Computed values

a dielectric-dependent hybrid+SOC gives the junction between SrTi0.5Sn0.5O3 and SrTiO3, coherently strained to (001)-oriented SrTiO3 a VBM of SrTi0.5Sn0.5O3 relative to SrTiO3 of -0.607 eV, a calculated band gap Eg of SrTi0.5Sn0.5O3 of 5.31 eV and a calculated band gap Eg of SrTiO3 of 3.45 eV.
r2SCAN+rVV10 with HSE06 band edges gives cubic Si(100) covered by trigonal SrSb2O6(10-12) a VBM of SrSb2O6 relative to Si of -3.93 eV and a CBM of SrSb2O6 relative to Si of -0.193 eV.
r2SCAN+rVV10 with HSE06 band edges gives cubic SrTiO3(110) covered by cubic CeO2(110) a VBM of CeO2 relative to SrTiO3 of -0.0102 eV and a CBM of CeO2 relative to SrTiO3 of 0.132 eV.
r2SCAN+rVV10 gives P-6m2 WN(10-10) on Fm-3m TiN(100), fit 2 a W_sep of 1.56 J m⁻², a closest atomic contact across the interface of 2.11 Å and a CPD of 2.21 eV.
r2SCAN+rVV10 with HSE06 band edges gives the NaCl-type NdSb(100)/tetragonal SnO2(100) interface (remark: this method failed a lab check: a barrier's change between two metals on one substrate; 4f levels left out) an n-type barrier height of -0.569 eV and a p-type barrier height of 3.42 eV.
r2SCAN+rVV10 gives InSe(0001) [P-6m2] on a triclinic Bi4O7(010) substrate a W_sep of 0.210 J m⁻², a closest atomic contact across the interface of 3.56 Å and an interface dipole Δ of 0.0582 eV.
r2SCAN+rVV10 predicts that rhombohedral KSmS2(10-14) on a tetragonal Ba3In2O6(001) substrate has a W_sep of 1.29 J m⁻², a closest atomic contact across the interface of 2.32 Å and an interface dipole Δ of 1.66 eV.
r2SCAN+rVV10 with HSE06 band edges predicts that the β′-NbRu(101)/anti-Ruddlesden–Popper Ca4Bi2O(001) interface (remark: this method failed a lab check: a barrier's change between two metals on one substrate) has an n-type barrier height of 0.783 eV and a p-type barrier height of 0.140 eV.
r2SCAN+rVV10 with HSE06 band edges gives the orthorhombic Nb2C(100)/trigonal Se(10-10) interface (remark: this method failed a lab check: a barrier's change between two metals on one substrate) an n-type barrier height of 1.21 eV and a p-type barrier height of 0.361 eV.
r2SCAN+rVV10 gives P21/m ZrTe3(001) on Cmcm SnSe(010) a closest atomic contact across the interface of 3.57 Å and an interface dipole Δ of 0.342 eV.
HSE06+SOC predicts that the junction between InAs0.1875P0.6875Sb0.125 and InAs, coherently strained to (001)-oriented AlP0.3125Sb0.6875 has a CBM of InAs relative to InAs0.1875P0.6875Sb0.125 of -0.293 eV, a VBM of InAs0.1875P0.6875Sb0.125 relative to InAs of -0.143 eV, a calculated band gap Eg of InAs0.1875P0.6875Sb0.125 of 0.754 eV and a calculated band gap Eg of InAs of 0.318 eV.
r2SCAN+rVV10 gives Ru(0001)/MoO3(100) a film–substrate separation of 1.94 Å.